compound; symmetry; functional; result
Br1 Cl1 O2 Y2; P4mm; PBEsol; "direction-averaged hole mass mh (harmonic mean) 0.907 mₑ; Voigt–Reuss–Hill shear modulus 25.44 GPa; Young's modulus E in the Hill approximation 61.73 GPa; elastic stiffness coefficient c11 160.0 GPa; elastic stiffness coefficient c12 42.87 GPa"
LaYRu2Ge2Si4; Amm2; PBEsol; volume per atom 17.8 Å³/atom